Simulation summary

Crystal, Space group, System, Method, Remark, Result
HfZrO4 (HZO), Pc, "H at an interstitial site paired with substitutional W on the Hf site, net spin moment: 1 μB for charge -2, 0 μB for charge -3, metastable defect configuration for charge -3", r2SCAN meta-GGA, the host also self-traps holes; such energies were too low in their lab check, vertical emission energy for radiative capture of a hole by the defect in charge state -3 3.79 eV
pristine wurtzite ZnO(10-10), -, "surface Zn atom (bonded to 3 O, and to N of the adsorbate; 0.1 Å above the adsorbate-free surface's top heavy atom; one of 2 alike) beside the adsorbed product of the step SiH(NMe2)3 → SiH(NMe2)2* + NMe2*, surface coverage 0.75 nm⁻²", r2SCAN on r2SCAN+rVV10 geometries, the product may have lower forms, "Bader atomic charge q(Zn) in the electronic ground state 1.24 e; Bader charge on Zn in the core-hole state, including the charge of the hole 1.77 e; range of initial-state Zn 2p3/2 core-level shifts among like atoms (max − min) 0.10 eV"
wurtzite AlN, P63mc, "Be on Al's site next to a vacancy of N, in its lowest form at each charge", HSE06 hybrid DFT, not checked against measurements, "ΔV_rel (q = +2, EF = EV) 3.2 Å^3; ΔV_rel (q = +2, EF = EC) 17.2 Å^3; ∂E^f/∂ε_biax, (001) plane, tensile ε > 0, q = +2, EF = VBM 76 meV/%; strain sensitivity of the defect formation energy under [100] uniaxial tensile stress, signed minimum over orientations (q = +2, Fermi level at VBM) 16 meV/%; maximum strain derivative of the defect formation energy over orientations, uniaxial tension along [100], charge state +2, Fermi level at the VBM 50 meV/%"
gaseous MoCp, -, name: (cyclopentadienyl)molybdenum, PBE0-D3(BJ)//ωB97X-D3(BJ), -, electron affinity (adiabatic) 0.97 eV
Ga dangling bond with two Sb and one O back-bond near the Al2O3/Ga-terminated GaSb(001) interface, -, "0.2 Å into the GaSb from interface 1, the upper cation-terminated (001) face of GaSb against Al2O3, total charge 0, reaction: Ga• + H2O → Ga-OH + H", RPBE + transition-state theory with a kT/h prefactor, "one path at one site in one model; more than one step, with one saddle converged; the released atom ends up bonded, not free; the products have a lower arrangement; not checked against measurements", "log10 of the backward rate constant in s⁻¹, including ZPE correction, at 125 °C 6.1; log10 of the backward rate constant in s⁻¹, including ZPE correction, at 400 °C 9.1"
N on O's site with added H near the interface of amorphous Al2O3 on β-Ga2O3(-201), -, site 3.3 Å deep in the β-Ga2O3 layer from interface 1, HSE06 hybrid DFT, one site in one model; the passivant doesn't stay bonded at the defect; this method missed its lab check, (+3/+2) defect level above EV of β-Ga2O3 1.24 eV; (+3/0) defect level above EV of β-Ga2O3 1.24 eV
amorphous phase of In-Ga-Zn-O with 1:3:6 cation stoichiometry, -, "Zn atom (bonded to 4 O; 3.88 Å from the defect) at interstitial H (charge +1; as a hydroxyl; nearest metals Ga at 2.2 Å, Zn at 2.3 Å, Zn at 2.3 Å, Zn at 2.7 Å and Zn at 2.8 Å)", r2SCAN meta-GGA, "not checked against measurements; a learned potential made the glass; includes a lasting rearrangement of the glass; without the cell's charged background, about 0.2 eV higher per unit of positive charge; with the core hole its sign may differ", "ΔEB(Zn 1s, initial state) with respect to the pristine-film Zn average 0.72 eV; Zn 1s BE shift (initial state only, same atom, defective minus pristine) 0.29 eV"
amorphous InGaZnO4 surface carrying 6.9 × 10¹⁴ OH/cm², -, "band of the twist of CH2 bonded to C and N (mixed with the rock of CH3 bonded to C; the lower in wavenumber of 2 such; one mode per cell) at the reacting site before the step O-H* + O-SiH2(NEt2)* → (O)2SiH2* + HNEt2 (earlier: SiH2(NEt2)2 binds at O-H and loses NEt2 as HNEt2), cell covering 1.2 square nanometres", rev-vdW-DF2, "such values missed their lab check in r2SCAN+rVV10; one small patch, and a learned potential made the glass", harmonic vibrational frequency 1277 cm-1
the gas-phase dissociative electron attachment e⁻ + AlMe2(dmae) → AlMe2⁻ + dmae, -, dmae: 2-dimethylaminoethoxo, CCSD(T)//ωB97X-D3(BJ), not checked against measurements, "Eth (thermochemical, 0 K) 5.06 eV"
CO2 on Rh(100), -, -, rev-vdW-DF2, -, minimum bond length from adsorbed-species oxygen to surface rhodium 2.12 Å; minimum bond length from adsorbed-species carbon to surface rhodium 2.03 Å; longest intra-adsorbate O-C bond length 1.34 Å
anosovite-type tantalum(V) nitride, -, "substitutional Au on the Ta site, site 8f (6 × N, mean bond length 2.09 Å)", r2SCAN with HSE06 band edges, a further charge may be stable, "maximum stable charge state, q_max 0.00 e; lowest stable defect charge state -4 e"
TaN, P-62m, "Sn migration by the vacancy mechanism, on Ta's site, paired with a vacancy of Ta", optB86b-vdW on r2SCAN geometries, not checked against measurements; activation energies built on it missed their lab check, "migration energy along [001] 4.53 eV; upper bound on the 3D migration barrier 7.00 eV; highest saddle-point energy for solute jumps, relative to the most stable solute–vacancy pair 0.84 eV"